Simulation summary

formula	symmetry	system	functional	remark	result
rhombohedral ordered InAl₀.₅Ga₀.₅S₃	R3, no. 146	-	DFT (PBE)	-	hole mass (harmonic mean over directions) 0.650 m_e
monoclinic SnPtS₂Se₂	P2/m, no. 10	-	r2SCAN+D3(BJ)	-	hole mass (harmonic mean over directions) 0.534 m_e
W3S4Se2	Cm	-	RPBE	-	hole mass (harmonic mean over directions) 0.673 m_e
Mg4Si3GeN8	P1	-	DFT (PBEsol)	-	hole mass (harmonic mean over directions) 1.538 m_e
tetragonal Bi₂OS₂	P4/nmm, no. 129	sheet, 1 layer	PBE+D3(BJ)	-	hole mass (harmonic mean over directions) 0.107 m_e
trigonal ordered In₀.₅Ga₀.₅S	P-3m1, no. 164	sheet, 1 layer	r2SCAN+rVV10	-	hole mass (harmonic mean over directions) 3.452 m_e
monoclinic ordered Al₀.₇₅Ga₀.₂₅Te₀.₂₅Se₀.₇₅	Cm, no. 8	-	DFT-LDA	-	hole mass (harmonic mean over directions) 0.321 m_e
monoclinic LuAlGa₂O₆	Cm, no. 8	-	DFT (PBE)	doubtful	hole mass (harmonic mean over directions) 4.828 m_e
monoclinic ordered CdSe₀.₁S₀.₁Te₀.₈	Pm, no. 6	-	DFT (PBE)	-	hole mass (harmonic mean over directions) 0.141 m_e
monoclinic TlAg₃Se₂	C2/m, no. 12	-	DFT (PBEsol)	-	hole mass (harmonic mean over directions) 0.201 m_e
ZnCdGa4O8	F-43m	-	TPSS	doubtful	hole mass (harmonic mean over directions) 2.198 m_e
rhombohedral ordered InAl₀.₅Ga₀.₅O₃	R3, no. 146	-	DFT (PBE)	doubtful	hole mass (harmonic mean over directions) 1.666 m_e
monoclinic ordered LuTa₀.₅Nb₀.₅O₄	P2, no. 3	-	DFT (PBE)	-	hole mass (harmonic mean over directions) 1.958 m_e
rhombohedral ordered InSe₀.₅S₀.₅	R3m, no. 160	sheet, 3 layers	r2SCAN+D4	-	hole mass (harmonic mean over directions) 5.176 m_e
monoclinic ordered Sn₀.₂₅Ge₀.₇₅F₂	C2, no. 5	-	DFT (PBEsol)	-	hole mass (harmonic mean over directions) 1.918 m_e; energy of mixing from SnF2 and GeF2 in the P41212 structure -4.546 meV/atom
r-BN	R3m	sheet, 4 layers	rev-vdW-DF2	-	hole mass (harmonic mean over directions) 1.061 m_e
monoclinic In₂Ga₃AlAs₅P	Cm, no. 8	-	rSCAN	-	hole mass (harmonic mean over directions) 0.169 m_e
MoSSe	P63mc	-	optB88-vdW	-	hole mass (harmonic mean over directions) 0.795 m_e
orthorhombic KScBr₄	Cmmm, no. 65	-	DFT (PBE)	-	hole mass (harmonic mean over directions) 2.707 m_e
monoclinic Na₂ZnSnO₄	C2/m, no. 12	-	PBEsol+D3	doubtful	hole mass (harmonic mean over directions) 1.837 m_e
rhombohedral ordered Cs₀.₅K₀.₅Pt₂Se₃	R3m, no. 160	-	DFT (PBEsol)	-	hole mass (harmonic mean over directions) 1.006 m_e; shear modulus (Hill average) 13.59 GPa; Young's modulus (Hill average) 34.97 GPa; highest zone-centre vibration of the computed cell 230.8 cm⁻¹; energy of mixing from CsPt2Se3 and KPt2Se3 in the R-3m structure 5.127 meV/atom; Poisson's ratio (Hill average) 0.286
monoclinic Li₆AsPO₈	Pm, no. 6	-	DFT (PBE)	doubtful	hole mass (harmonic mean over directions) 3.707 m_e
rhombohedral MoS₂	-	sheet, 3 layers	DFT-LDA	-	hole mass (harmonic mean over directions) 0.849 m_e
GeBi2Te4	R-3m	sheet, 2 layers	DFT-LDA	-	hole mass (harmonic mean over directions) 0.316 m_e